Computed values

Formula & Functional & Remark & Static relative permittivity ε_r \\
\hline
amorphous Hf0.39Si0.33Zr0.28O2 & DFT-r2SCAN & a learned potential made the glass & 13.4 \\